Calculated properties

SnSi8C(11-20) surface (#160), 5.6 Å thick film; HISS (remark: doubtful: it includes the strain energy of another functional's geometry); surface energy 1.00 J/m2
Nb24Te7Br (#47), middle impurity pair; PBEsol+DMFT; largest lasting moment of a d shell in the paramagnet 0.102 μB; largest instantaneous moment of a d shell 1.743 μB
MnCoAl2 (#225), neutral vacant Co site, supercell size: 32 atoms, reference: pure elements; PBEsol; formation energy 2.03 eV
Mg2Si (Pnma), (010) surface, 6.3 Å film; HSE06; computed band gap 0.00 eV; vs lab value: bulk Mg2Si (cubic, Fm-3m): band gap 0.77 eV
Ta2BSe2 (#166), nanosheet, 1L; r²SCAN (remark: doubtful); work function 5.29 eV
SrAg4(100) surface (#139), 8.6 Å thick film; r²SCAN; mean distance to the nearest neighbour 2.832 Å; distance between the film's outermost nuclei 6.972 Å; shortest distance between two atoms 2.662 Å
CrTiHfN3 (P3m1); HSE03 (remark: not the ground state); computed band gap 0.00 eV
CdCu5As2S6Se2 (#1), two dopants in close proximity; PET-OMAD-S (machine-learned potential) (remark: doubtful: the cells may differ in a second way, such as a distortion that only some of them made, so their differences needn't come from the stated change); interaction energy of the pair (negative for attraction) 0.120 eV
PtSnSe (#29); PBEsol; bulk modulus 123 GPa
La2AgCu (P4/mmm), (110) surface, 5.2 Å film; r²SCAN; surface energy 0.84 J/m2
Au5Ag (P4/mmm), neutral Au vacancy (site 3 of 3), 24-atom cell, Ag-rich; r2SCAN+SOC (remark: doubtful: it includes the strain energy of another functional's geometry); formation energy 0.66 eV
La8SiBi5 (#82), neutral vacant La site (8-fold site), 28-atom supercell; PBEsol; density of states within about 0.4 eV of the Fermi level 0.826 states/eV per atom